[r2SCAN+rVV10 shifted to the HSE06 gap] AuO in C2/m: static index of refraction (electronic only) = 3.31, optical permittivity ε_opt = 10.9, real part of the complex refractive index at 589 nm = 2.61, long-wavelength birefringence = 1.623, birefringence value (Δn) at λ = 589 nm = 1.438, direct absorption onset at α = 1 μm⁻¹ = 1.35 eV
[r2SCAN+U+rVV10 shifted to the HSE06 gap] MnCa2O3Cl in P4/nmm, #129: static index of refraction (electronic only) = 1.94, optical permittivity ε_opt = 3.76, real part of the complex refractive index at 589 nm = 1.98, long-wavelength birefringence = 0.084, birefringence value (Δn) at λ = 589 nm = 0.101, constringence = 29
[r2SCAN+rVV10 shifted to the HSE06 gap] BI3 in P63/m: static index of refraction (electronic only) = 2.03, optical permittivity ε_opt = 4.12, real part of the complex refractive index at 589 nm = 2.11, long-wavelength birefringence = 0.344, birefringence value (Δn) at λ = 589 nm = 0.406, constringence = 16; vs experiment: refractive index 2.32
[r2SCAN+rVV10 shifted to the HSE06 gap] InErRb2I6 in R-3, #148: static index of refraction (electronic only) = 2.01, optical permittivity ε_opt = 4.06, real part of the complex refractive index at 589 nm = 2.12, long-wavelength birefringence = 0.053, birefringence value (Δn) at λ = 589 nm = 0.062, constringence = 12
[r2SCAN+rVV10 shifted to the HSE06 gap] C10H9BrN4OS in P-1, #2: static index of refraction (electronic only) = 1.87, optical permittivity ε_opt = 3.50, real part of the complex refractive index at 589 nm = 1.95, long-wavelength birefringence = 0.371, birefringence value (Δn) at λ = 589 nm = 0.441, constringence = 13
[r2SCAN+rVV10 shifted to the HSE06 gap] C15H15CuNO5 in P21: static index of refraction (electronic only) = 1.76, optical permittivity ε_opt = 3.11, real part of the complex refractive index at 589 nm = 1.81, long-wavelength birefringence = 0.191, birefringence value (Δn) at λ = 589 nm = 0.212, constringence = 24
[r2SCAN shifted to the HSE06 gap] Cd2Rb2TeO6 in C2/m, #12: static index of refraction (electronic only) = 1.80, optical permittivity ε_opt = 3.24, real part of the complex refractive index at 589 nm = 1.83, long-wavelength birefringence = 0.063, birefringence value (Δn) at λ = 589 nm = 0.070, constringence = 33
[r2SCAN shifted to the HSE06 gap] NpScMg2N4 in P2/m, #10: static index of refraction (electronic only) = 2.67, optical permittivity ε_opt = 7.14, real part of the complex refractive index at 589 nm = 3.03, long-wavelength birefringence = 0.437, birefringence value (Δn) at λ = 589 nm = 0.926, direct absorption onset at α = 1 μm⁻¹ = 2.36 eV
[r2SCAN shifted to the HSE06 gap] ScY3O6 in Ia-3, #206: static index of refraction (electronic only) = 1.92, optical permittivity ε_opt = 3.67, real part of the complex refractive index at 589 nm = 1.95, constringence = 41, direct absorption onset at α = 1 μm⁻¹ = 5.42 eV, calculated E_onset − Eg = 0.05 eV
[r2SCAN shifted to the HSE06 gap] Mo4GaLi2Cs3O16 in I-42d, #122: static index of refraction (electronic only) = 1.82, optical permittivity ε_opt = 3.31, real part of the complex refractive index at 589 nm = 1.85, long-wavelength birefringence = 0.055, birefringence value (Δn) at λ = 589 nm = 0.060, constringence = 35
[r2SCAN+U shifted to the HSE06 gap] RuCoNaCl6 in C2, #5: static index of refraction (electronic only) = 1.93, optical permittivity ε_opt = 3.74, real part of the complex refractive index at 589 nm = 2.15, long-wavelength birefringence = 0.112, birefringence value (Δn) at λ = 589 nm = 0.275, direct absorption onset at α = 1 μm⁻¹ = 2.08 eV
[r2SCAN+rVV10 shifted to the HSE06 gap] ThS2Br2 in C2/m, #12: static index of refraction (electronic only) = 2.09, optical permittivity ε_opt = 4.35, real part of the complex refractive index at 589 nm = 2.16, long-wavelength birefringence = 0.134, birefringence value (Δn) at λ = 589 nm = 0.150, constringence = 21
[r2SCAN+U shifted to the HSE06 gap] NaSrCrO4 in P21/m: static index of refraction (electronic only) = 1.84, optical permittivity ε_opt = 3.37, real part of the complex refractive index at 589 nm = 1.89, long-wavelength birefringence = 0.136, birefringence value (Δn) at λ = 589 nm = 0.155, direct absorption onset at α = 1 μm⁻¹ = 2.53 eV
[r2SCAN+rVV10 shifted to the HSE06 gap] PdBr2 in C2/c, #15: static index of refraction (electronic only) = 2.40, optical permittivity ε_opt = 5.76, real part of the complex refractive index at 589 nm = 2.71, long-wavelength birefringence = 0.618, birefringence value (Δn) at λ = 589 nm = 0.899, direct absorption onset at α = 1 μm⁻¹ = 2.40 eV
[r2SCAN shifted to the HSE06 gap] VSrAsO6 in P-31c, #163: static index of refraction (electronic only) = 2.10, optical permittivity ε_opt = 4.42, real part of the complex refractive index at 589 nm = 2.20, long-wavelength birefringence = 0.155, birefringence value (Δn) at λ = 589 nm = 0.184, constringence = 14
[r2SCAN+U shifted to the HSE06 gap] Ti3O5 in P1, #1: static index of refraction (electronic only) = 2.42, optical permittivity ε_opt = 5.85, real part of the complex refractive index at 589 nm = 1.98, long-wavelength birefringence = 0.384, birefringence value (Δn) at λ = 589 nm = 0.504, direct absorption onset at α = 1 μm⁻¹ = 1.41 eV; vs experiment: Ti3O5 (C2/m): refractive index 2.32 (at 589 nm, greatest principal value)
[r2SCAN+rVV10 shifted to the HSE06 gap] Ag5AsSe4 in P1, #1: static index of refraction (electronic only) = 3.14, optical permittivity ε_opt = 9.85, real part of the complex refractive index at 589 nm = 4.04, long-wavelength birefringence = 0.223, birefringence value (Δn) at λ = 589 nm = 0.483, direct absorption onset at α = 1 μm⁻¹ = 1.97 eV
[r2SCAN shifted to the HSE06 gap] Sm2BaO4 in Pnma, #62: static index of refraction (electronic only) = 1.98, optical permittivity ε_opt = 3.91, real part of the complex refractive index at 589 nm = 2.01, long-wavelength birefringence = 0.031, birefringence value (Δn) at λ = 589 nm = 0.033, constringence = 39
[r2SCAN+rVV10 shifted to the HSE06 gap] Sr2US4 in Pbam: static index of refraction (electronic only) = 2.20, optical permittivity ε_opt = 4.82, real part of the complex refractive index at 589 nm = 2.29, long-wavelength birefringence = 0.089, birefringence value (Δn) at λ = 589 nm = 0.141, direct absorption onset at α = 1 μm⁻¹ = 2.71 eV
[r2SCAN+rVV10 shifted to the HSE06 gap] HgY2S4 in Fd-3m, #227: static index of refraction (electronic only) = 2.51, optical permittivity ε_opt = 6.31, real part of the complex refractive index at 589 nm = 2.64, direct absorption onset at α = 1 μm⁻¹ = 1.28 eV, calculated E_onset − Eg = 0.04 eV, direct absorption onset at α = 10 μm⁻¹ = 3.20 eV
[r2SCAN+rVV10 shifted to the HSE06 gap] AgPdCl4 in P-1: static index of refraction (electronic only) = 2.72, optical permittivity ε_opt = 7.38, real part of the complex refractive index at 589 nm = 1.76, long-wavelength birefringence = 1.270, birefringence value (Δn) at λ = 589 nm = 0.549, direct absorption onset at α = 1 μm⁻¹ = 1.36 eV
[r2SCAN+rVV10 shifted to the HSE06 gap] AgLi2SbSe4 in I-4, #82: static index of refraction (electronic only) = 2.52, optical permittivity ε_opt = 6.36, real part of the complex refractive index at 589 nm = 3.13, long-wavelength birefringence = 0.114, birefringence value (Δn) at λ = 589 nm = 0.291, direct absorption onset at α = 1 μm⁻¹ = 1.82 eV
[r2SCAN shifted to the HSE06 gap] CsAtO3 in R3m: static index of refraction (electronic only) = 2.10, optical permittivity ε_opt = 4.40, real part of the complex refractive index at 589 nm = 2.19, long-wavelength birefringence = 0.170, birefringence value (Δn) at λ = 589 nm = 0.208, constringence = 14
[r2SCAN+rVV10 shifted to the HSE06 gap] GeB2O5 in P1, #1: static index of refraction (electronic only) = 1.56, optical permittivity ε_opt = 2.43, real part of the complex refractive index at 589 nm = 1.57, long-wavelength birefringence = 0.105, birefringence value (Δn) at λ = 589 nm = 0.108, constringence = 70